Within r2SCAN+rVV10, PaNI (space group R-3m) is found to have an energy offset ΔE to the next same-spin valence band of 2.12 eV. F-type samarium disilicate was studied in r2SCAN, where its mean Bader basin volume V_Bader of Sm equals 15.6 Å3, its mean Bader basin volume V_Bader of Si equals 2.8 Å3 and its mean Bader basin volume V_Bader of O equals 15.9 Å3. Within r2SCAN, Zn13In (space group Fm-3c) is found to have a mean Bader basin volume V_Bader of Zn of 15.1 Å3 and a mean Bader basin volume V_Bader of In of 25.9 Å3. albertiniite (FeSO3·3H2O) was studied in r2SCAN+U+rVV10, where its mean Bader basin volume V_Bader of Fe equals 9.7 Å3, its mean Bader basin volume V_Bader of H equals 1.7 Å3, its mean Bader basin volume V_Bader of S equals 12.6 Å3 and its mean Bader basin volume V_Bader of O equals 15.5 Å3. Tl2GeSe3 (space group P-1) was studied in r2SCAN+rVV10, where its shortest Ge–Se bond length equals 2.31 Å and its shortest Tl–Se bond length equals 3.08 Å. Within r2SCAN shifted to the HSE06 gap, Fr2KEuF6 (space group Fm-3m) is found to have an optical absorption edge at 10 μm⁻¹ (direct transitions only) of 8.35 eV, an absorption coefficient at 589 nm from direct transitions of 0.00 per μm and an ideal solar cell efficiency for a 0.5 μm thick absorber with direct absorption only of 0.0 %. Within r2SCAN, ZnAs2O4 (zinc metaarsenite) (space group P4_2/mbc) is found to have a principal component of the electric field gradient at the zinc site of 7.00 ×10²¹ V/m², an asymmetry parameter of the electric field gradient at Zn of 0.38, an abs(CQ) for Zn of 20.6 MHz, a highest nuclear quadrupole resonance frequency of zinc of 6.03 MHz, a principal component of the electric field gradient at the arsenic site of -28.4 ×10²¹ V/m² and an asymmetry parameter of the electric field gradient at As of 0.13. Within r2SCAN+rVV10, RbLiPaTe4 (space group P21/m) is found to have a formation energy of -1.02 eV/atom.